First-principles data

The reaction AlMe3 → AlMe2* + Me* (dissociative adsorption) on Ru(0001), with a quarter layer of O in hcp hollows (2×2) (1.01 nm² cell) was studied in r2SCAN+rVV10 (remark: the saddle covers only a later part of the step), where its Al-C distance at the transition state (a bond that the reaction breaks) equals 2.54 Å and its lower bound on the transition state's imaginary frequency equals 58 cm-1.